Ca4SrO5 (space group I4/m) by TPSS (remark: doubtful) → harmonic mean of the directional hole effective masses 0.851 m0
KGaGeSe2S2 (space group C2) by AK13 → harmonic mean of the directional hole effective masses 2.466 m0
In3Bi3S2Se2Te5 (space group Cm) by MGGAC → harmonic mean of the directional hole effective masses 0.547 m0
SrGaAlTe4 (space group P4/nbm) by DFT-PBEsol → harmonic mean of the directional hole effective masses 0.269 m0, polycrystalline shear modulus in the Voigt-Reuss-Hill approximation 16.76 GPa, Young's modulus E in the Hill approximation 41.83 GPa, elastic stiffness constant C11 41.23 GPa, elastic stiffness constant C12 19.26 GPa
AlIn2N4Sc (space group R-3m) by DFT (LDA) → harmonic mean of the directional hole effective masses 0.580 m0
Pb4SSe2Te (space group P2/m) by BEEF-vdW (remark: doubtful) → harmonic mean of the directional hole effective masses 0.144 m0
Bi6S2Se2Te5 (space group C2/m) by rVV10 → harmonic mean of the directional hole effective masses 0.172 m0, polycrystalline shear modulus in the Voigt-Reuss-Hill approximation 18.04 GPa, Young's modulus E in the Hill approximation 45.52 GPa, Poisson's ratio from the Hill-averaged bulk and shear moduli 0.262
AsB6P3Sb2 (space group P1) by optB86b-vdW → harmonic mean of the directional hole effective masses 0.271 m0